DFT results

YTaN2 (space group R-3m), neutral N vacancy by r2SCAN meta-GGA => vacancy-induced Δμ_tot 0.00 μ_B
hexagonal NbIrZn (space group P-62m), (30-32) slab by r2SCAN meta-GGA => γ_surf 2.2 J m-2
rhombohedral Ba4O3 (space group R-3m) by r2SCAN+rVV10 => formation energy from the elements -2.4 eV per atom
orthorhombic HfTi2AlN (space group Cmcm), (130) slab by r2SCAN meta-GGA => adsorption energy of intact H2O (r²SCAN) -0.93 eV